Calculated properties

Compound & Space group & System & Method & Remark & Result \\
\hline
Si2GeSn & Fmm2 & B substituting for Si, 1 in 16 & MS1 & doubtful: it includes the strain energy of another functional's geometry & substitutional energy 0.92 eV \\
In2S2Se & - & Sb substituting for Se in a sheet, 11.1% Sb & MS0 & - & theoretical electronic gap between occupied and empty levels 0.000 eV \\
ordered Cd0.25Zn0.25Hg0.5S0.25Te0.75 & Amm2 & - & Stillinger-Weber (force field) & - & transverse sound velocity vt of the polycrystalline aggregate 1.662 km/s; Debye temperature from elastic wave velocities 178.4 K \\
BaPdO3 & P63mc & - & SevenNet-l3i5 (machine-learned potential) & - & average volume per atom 15.7 Å³/atom \\
VMnAl2 & F-43m & (110) surface, 16.6 Å film & DFT-LDA & - & net magnetic moment μ 0.10 Bohr magnetons per atom \\
CsScUSe5 & Cmcm & - & OFR2 & - & density of electronic states g(E) within roughly 0.4 eV on either side of the Fermi level 0.467 states/eV per atom; spin polarisation in the vicinity of the Fermi level 97.97 %; largest on-site spin moment 2.010 μB \\
Ca2PtAu & P4/mmm & - & optB88-vdW & - & density of electronic states g(E) within roughly 0.4 eV on either side of the Fermi level 0.436 states/eV per atom \\
BeCdHgTe3 & Cm & (010) surface, 10.9 Å film & WC & doubtful: it includes the strain energy of another functional's geometry & surface energy 0.24 J/m2 \\
InAl5P6 & C222 & - & PBEsol0 & - & theoretical largest spacing between adjacent energy levels near the Fermi level 2.930 eV; theoretical electronic gap between occupied and empty levels 2.930 eV \\
plutonium dihydride (PuH2) & Fm-3m & - & r²SCAN+SOC & not the ground state & density of electronic states g(E) within roughly 0.4 eV on either side of the Fermi level 0.939 states/eV per atom; largest on-site spin moment 5.024 μB; largest single-atom μ_orb (magnitude) 1.637 μB \\
HfFe5 & F-43m & - & r2SCAN meta-GGA & - & ΔHf -0.13 eV/atom \\
SrYPb6 & Fm-3m & - & optB88-vdW & - & bulk modulus B0 42 GPa \\
LaIn2S4 & Cmmm & - & PET-OMAD-S (machine-learned potential) & - & Debye temperature from elastic wave velocities 237.1 K \\
Y6Ag4AlGa & C2/m & - & DFT (PBEsol) & - & density of electronic states g(E) within roughly 0.4 eV on either side of the Fermi level 0.848 states/eV per atom; modulus of rigidity (Hill average) 29.99 GPa; VRH Young's modulus 79.25 GPa; max. Γ phonon freq. (computed cell) 241.1 1/cm; mixing energy relative to Y3Ag2Al and Y3Ag2Ga in the P-3m1 structure 0.322 meV atom⁻¹; Poisson's ratio νH in the Hill approximation 0.322 \\
(110) Zr2VN2 surface & C2/m & 4.1 Å thick film & r²SCAN+SOC & doubtful: it includes the strain energy of another functional's geometry & surface energy 2.52 J/m2 \\
(100) W2NiP3 surface & C2/m & 6.1 Å thick film & HSE06 hybrid DFT & doubtful: it includes the strain energy of another functional's geometry & surface energy 2.60 J/m2 \\